DFT results

Task: estimate the rev-vdW-DF2 result for an ordered monolayer of the silanetriol C2H8O3Si (O-H* + R-Si(OH)3 → O-Si(OH)2R* + H2O, R = ethyl) on α-quartz SiO2(0001) slab with a geminal hydroxyl coverage of 9.7 OH/nm² (4.87 molecules per nm², 1 per cell) (remark: this kind of calculation missed its lab check; the silanes aren't cross-linked).
Answer: SAM thickness (uncoated surface's top atom to molecules' top atom, H atoms excluded) 4.5 Å

Q: What does LDA on r2SCAN+rVV10 geometries give for a freestanding (111)-oriented ZrO2 thin film 2 cation layers thick, cut from the ferroelectric orthorhombic Pca2_1 phase (polar axis c, in-plane lattice relaxed, with areas as cut, bare, faces named by its polarization as cut) (remark: not checked against measurements; the film left that phase as it relaxed, and what it became depends on the search)?
A: The surface excess energy per unit area relative to the parent crystal, averaged over both sides is 0.953 J/m^2, the total energy relative to the bulk m-phase (P21/c) is 720.7 meV per cation and the vacuum-level shift on going from the negatively to the positively polarised face is -0.34 eV.